Computed values

Q: What does optB88-vdW+SOC give for Ni5Fe3 (space group P4/mmm, No. 123)?
A: The magnetic moment is 1.32 μB/atom.

Task: estimate the DFT-LDA result for Ir2RbCs3Cl2Br10 (space group Pmm2, No. 25) (at 8 GPa) (remark: doubtful: the smearing may have much effect on the result).
Answer: magnetic moment 0.00 μB/atom

Q: What does DFT (PBEsol) give for MnRb2Cl6 (space group Fm-3m, No. 225) (spins parallel)?
A: The magnetic moment is 0.33 μB/atom.

Q: What does r2SCAN meta-GGA give for RuCo4Pd3 (space group Cm, No. 8)?
A: The magnetic moment is 1.32 μB/atom.